Relaxed structures from a DFT study of the etch step CH2F2(g) → CH2F (on 1 As) + F (on 1 Ga) (CH2F2 breaking its C-F bond) on bare In0.5Ga0.5As(110)

They can include metastable forms, forms that only their symmetry keeps from distorting, and reference structures, such as a clean host or a free molecule. Many lattices were held, and may come from another functional. Learned potentials proposed many of the starting structures, and made any amorphous part.

A slab (30 As, 1 C, 2 F, 15 Ga, 2 H and 15 In atoms), relaxed in r2SCAN+rVV10 with the first 24 atoms held:
65
Lattice="10.1604 0 0 -0.0606 14.3474 0 0 0 25" pbc="T T F"
As 9.29 2.441 6
As 2.495 7.223 6.001
As 5.863 12.005 6.002
As 2.868 0.101 6.187
As 6.235 4.884 6.186
As 9.6 9.665 6.185
In 0.324 0.246 6.726
In 3.692 5.027 6.726
In 7.057 9.808 6.729
Ga 7.025 2.679 6.833
Ga 0.23 7.46 6.834
Ga 3.598 12.243 6.835
As 5.894 1.146 8.337
In 0.028 3.471 8.277
As 9.26 5.927 8.338
In 3.393 8.253 8.278
As 2.467 10.711 8.339
In 6.761 13.036 8.279
Ga 3.418 1.101 8.382
Ga 6.785 5.884 8.382
Ga -0.008 10.668 8.379
As 2.648 3.445 8.492
As 6.013 8.226 8.495
As 9.381 13.01 8.493
As 5.931 4.769 10.442
As 9.295 9.554 10.439
As 2.497 14.331 10.437
In 6.849 2.31 10.486
As 9.474 2.273 10.535
Ga 3.447 4.686 10.487
In 0.047 7.091 10.492
As 2.675 7.05 10.534
Ga 6.81 9.473 10.491
As 6.049 11.839 10.542
In 3.424 11.875 10.484
Ga 0.01 14.255 10.491
As 2.543 3.52 12.479
As 5.907 8.298 12.484
As 9.271 13.092 12.493
As 6.088 1.031 12.633
Ga 0.081 3.449 12.593
As 9.428 5.789 12.634
Ga 3.44 8.238 12.587
As 2.642 10.579 12.627
Ga 6.802 13.034 12.601
In 3.463 1.066 12.682
In 6.799 5.833 12.718
In 0.016 10.632 12.7
Ga 0.325 7.376 14.135
Ga 3.704 12.154 14.129
Ga 7.133 2.565 14.225
In 0.303 0.271 14.258
In 3.663 5.044 14.253
In 7.035 9.821 14.255
As 9.503 2.621 14.795
As 2.671 7.392 14.784
As 6.039 12.165 14.792
As 6.129 4.655 15.002
As 9.507 9.432 14.976
As 2.719 14.209 14.954
F 6.631 1.156 16.145
H 4.853 1.938 16.675
C 5.621 1.285 17.096
H 5.273 0.277 17.328
F 6.172 1.857 18.186

A slab (30 As, 1 C, 2 F, 15 Ga, 2 H and 15 In atoms), relaxed in r2SCAN+rVV10 with the first 24 atoms held:
65
Lattice="10.1604 0 0 -0.0606 14.3474 0 0 0 25" pbc="T T F"
As 9.29 2.441 6
As 2.495 7.223 6.001
As 5.863 12.005 6.002
As 2.868 0.101 6.187
As 6.235 4.884 6.186
As 9.6 9.665 6.185
In 0.324 0.246 6.726
In 3.692 5.027 6.726
In 7.057 9.808 6.729
Ga 7.025 2.679 6.833
Ga 0.23 7.46 6.834
Ga 3.598 12.243 6.835
As 5.894 1.146 8.337
In 0.028 3.471 8.277
As 9.26 5.927 8.338
In 3.393 8.253 8.278
As 2.467 10.711 8.339
In 6.761 13.036 8.279
Ga 3.418 1.101 8.382
Ga 6.785 5.884 8.382
Ga -0.008 10.668 8.379
As 2.648 3.445 8.492
As 6.013 8.226 8.495
As 9.381 13.01 8.493
As 5.929 4.765 10.44
As 9.299 9.555 10.447
As 2.482 14.318 10.415
In 6.846 2.305 10.496
As 9.473 2.279 10.545
Ga 3.446 4.678 10.495
As 2.669 7.037 10.523
In 0.043 7.082 10.499
Ga 6.811 9.465 10.496
As 6.051 11.835 10.541
In 3.435 11.877 10.468
Ga -0.005 14.267 10.488
As 2.524 3.554 12.51
As 5.908 8.279 12.473
As 9.243 13.08 12.484
In 3.526 1.141 12.552
Ga 0.05 3.442 12.628
As 9.413 5.786 12.641
Ga 3.443 8.199 12.574
As 2.635 10.54 12.584
Ga 6.754 13.067 12.59
As 6.124 1.078 12.665
In 6.78 5.796 12.737
In 0.001 10.62 12.726
Ga 0.326 7.366 14.136
Ga 3.828 11.943 14.121
In 0.046 0.343 14.29
In 3.689 5.052 14.301
In 7.038 9.782 14.25
Ga 7.001 2.442 14.575
As 2.54 13.985 14.588
As 2.668 7.402 14.78
As 6.097 12.153 14.828
As 9.474 2.707 14.858
As 6.135 4.703 15.032
As 9.504 9.417 14.993
F 6.495 1.353 15.931
H 4.505 0.485 16.106
C 3.414 0.54 16.166
H 3.085 1.585 16.177
F 2.91 14.266 17.316

A slab (30 As, 1 C, 2 F, 15 Ga, 2 H and 15 In atoms), relaxed in r2SCAN+rVV10 with the first 24 atoms held:
65
Lattice="10.1604 0 0 -0.0606 14.3474 0 0 0 25" pbc="T T F"
As 9.29 2.441 6
As 2.495 7.223 6.001
As 5.863 12.005 6.002
As 2.868 0.101 6.187
As 6.235 4.884 6.186
As 9.6 9.665 6.185
In 0.324 0.246 6.726
In 3.692 5.027 6.726
In 7.057 9.808 6.729
Ga 7.025 2.679 6.833
Ga 0.23 7.46 6.834
Ga 3.598 12.243 6.835
As 5.894 1.146 8.337
In 0.028 3.471 8.277
As 9.26 5.927 8.338
In 3.393 8.253 8.278
As 2.467 10.711 8.339
In 6.761 13.036 8.279
Ga 3.418 1.101 8.382
Ga 6.785 5.884 8.382
Ga -0.008 10.668 8.379
As 2.648 3.445 8.492
As 6.013 8.226 8.495
As 9.381 13.01 8.493
As 5.928 4.764 10.441
As 9.298 9.55 10.438
As 2.502 14.332 10.44
In 6.848 2.304 10.489
As 9.473 2.275 10.537
Ga 3.442 4.682 10.492
In 0.054 7.089 10.487
As 2.679 7.051 10.537
Ga 6.813 9.476 10.488
As 6.047 11.839 10.542
In 3.422 11.872 10.488
Ga 0.016 14.258 10.485
As 2.529 3.514 12.484
As 5.903 8.301 12.479
As 9.281 13.1 12.477
As 6.077 1.02 12.641
Ga 0.06 3.449 12.606
As 9.433 5.797 12.632
Ga 3.436 8.238 12.595
As 2.648 10.584 12.641
Ga 6.82 13.025 12.598
In 3.45 1.057 12.703
In 6.806 5.843 12.702
In 0.021 10.644 12.689
Ga 0.334 7.376 14.133
Ga 3.712 12.175 14.14
Ga 7.134 2.602 14.156
In 7.027 9.829 14.241
In 0.281 0.235 14.301
In 3.664 5.032 14.25
As 9.476 2.604 14.801
As 2.676 7.383 14.792
As 6.052 12.174 14.796
As 6.136 4.655 14.982
As 9.5 9.429 14.959
As 2.718 14.218 14.98
F 9.366 13.131 16.151
H 0.824 12.002 16.56
C -0.034 12.428 17.084
H 9.466 11.689 17.54
F 0.382 13.318 18.007

A slab (30 As, 1 C, 2 F, 15 Ga, 2 H and 15 In atoms), relaxed in r2SCAN+rVV10 with the first 24 atoms held:
65
Lattice="10.1604 0 0 -0.0606 14.3474 0 0 0 25" pbc="T T F"
As 9.29 2.441 6
As 2.495 7.223 6.001
As 5.863 12.005 6.002
As 2.868 0.101 6.187
As 6.235 4.884 6.186
As 9.6 9.665 6.185
In 0.324 0.246 6.726
In 3.692 5.027 6.726
In 7.057 9.808 6.729
Ga 7.025 2.679 6.833
Ga 0.23 7.46 6.834
Ga 3.598 12.243 6.835
As 5.894 1.146 8.337
In 0.028 3.471 8.277
As 9.26 5.927 8.338
In 3.393 8.253 8.278
As 2.467 10.711 8.339
In 6.761 13.036 8.279
Ga 3.418 1.101 8.382
Ga 6.785 5.884 8.382
Ga -0.008 10.668 8.379
As 2.648 3.445 8.492
As 6.013 8.226 8.495
As 9.381 13.01 8.493
As 5.928 4.766 10.442
As 9.299 9.547 10.439
As 2.502 14.332 10.442
In 6.847 2.307 10.488
As 9.472 2.275 10.537
Ga 3.443 4.687 10.49
In 0.055 7.087 10.488
As 2.681 7.055 10.54
Ga 6.813 9.473 10.491
As 6.045 11.838 10.539
In 3.42 11.871 10.489
Ga 0.015 14.257 10.482
As 2.527 3.519 12.483
As 5.905 8.311 12.49
As 9.265 13.084 12.462
As 6.074 1.021 12.638
Ga 0.059 3.46 12.601
As 9.432 5.804 12.636
Ga 3.437 8.241 12.6
As 2.645 10.588 12.641
Ga 6.804 13.022 12.598
In 3.449 1.066 12.701
In 6.807 5.851 12.7
In 0.018 10.632 12.697
Ga 0.329 7.39 14.141
Ga 7.127 2.599 14.158
In 3.666 5.038 14.243
Ga 3.699 12.169 14.158
In 0.277 0.225 14.258
In 7.042 9.832 14.255
As 9.474 2.591 14.79
As 2.674 7.384 14.794
As 6.046 12.175 14.799
As 6.136 4.657 14.981
As 9.514 9.443 14.982
As 2.705 14.224 14.972
F 9.37 13.253 16.221
C 9.822 13.402 17.529
H 0.59 13.98 17.493
F 10.072 12.172 18.013
H 9.015 13.87 18.096

A slab (30 As, 1 C, 2 F, 15 Ga, 2 H and 15 In atoms), relaxed in r2SCAN+rVV10 with the first 24 atoms held:
65
Lattice="10.1604 0 0 -0.0606 14.3474 0 0 0 25" pbc="T T F"
As 9.29 2.441 6
As 2.495 7.223 6.001
As 5.863 12.005 6.002
As 2.868 0.101 6.187
As 6.235 4.884 6.186
As 9.6 9.665 6.185
In 0.324 0.246 6.726
In 3.692 5.027 6.726
In 7.057 9.808 6.729
Ga 7.025 2.679 6.833
Ga 0.23 7.46 6.834
Ga 3.598 12.243 6.835
As 5.894 1.146 8.337
In 0.028 3.471 8.277
As 9.26 5.927 8.338
In 3.393 8.253 8.278
As 2.467 10.711 8.339
In 6.761 13.036 8.279
Ga 3.418 1.101 8.382
Ga 6.785 5.884 8.382
Ga -0.008 10.668 8.379
As 2.648 3.445 8.492
As 6.013 8.226 8.495
As 9.381 13.01 8.493
As 5.933 4.767 10.443
As 9.294 9.552 10.438
As 2.498 14.331 10.44
In 6.844 2.304 10.492
As 9.472 2.272 10.534
Ga 3.451 4.688 10.483
In 0.049 7.092 10.49
As 2.677 7.051 10.535
Ga 6.809 9.472 10.49
As 6.045 11.837 10.54
In 3.42 11.873 10.485
Ga 0.011 14.255 10.489
As 2.544 3.521 12.474
As 5.905 8.302 12.485
As 9.263 13.083 12.483
As 6.079 1.022 12.643
Ga 0.081 3.452 12.588
As 9.434 5.794 12.633
Ga 3.44 8.232 12.592
As 2.641 10.574 12.628
Ga 6.796 13.022 12.602
In 3.452 1.064 12.692
In 6.807 5.843 12.712
In 0.014 10.627 12.7
Ga 0.33 7.379 14.135
Ga 3.705 12.145 14.135
In 0.285 0.263 14.249
Ga 7.136 2.566 14.206
In 3.667 5.041 14.247
In 7.036 9.821 14.257
As 9.503 2.622 14.78
As 2.675 7.386 14.79
As 6.04 12.166 14.799
As 6.134 4.65 14.986
As 9.508 9.431 14.979
As 2.694 14.192 14.952
F 6.777 1.283 16.265
H 4.774 1.162 16.474
C 5.656 1.348 17.094
H 5.676 2.322 17.589
F 5.789 0.367 18.007
